Calculated properties

When K4SnO4 in P-1, No. 2 is calculated with HSE06, the theoretical band gap is 4.01 eV.
When CaAgSeF in P4/nmm, No. 129 is calculated with HSE06, the theoretical band gap is 2.05 eV.
Experiment gives BiO2 (monoclinic, C2/c) an optical gap of 2.0 eV (powder, UV-Vis diffuse reflectance). We ran HSE06 on BiO2 in R3m, No. 160 and found that its theoretical band gap is 0.00 eV.
We ran HSE06 on AlSiAsS in P3m1, No. 156 and found that its theoretical band gap is 1.76 eV.
We ran HSE06 on Nd2NI3 in C2/m, No. 12 (remark: 4f levels left out) and found that its theoretical band gap is 2.09 eV.
When BaPt3Ga4 in P4/mmm, No. 123 is calculated with r2SCAN, the theoretical band gap is 0.00 eV.
When Cs2H6TeO6Cl2 in P21/c is calculated with HSE06, the theoretical band gap is 5.21 eV.
We ran HSE06 on Ba3V4S13 in C2/c, No. 15 and found that its theoretical band gap is 1.90 eV.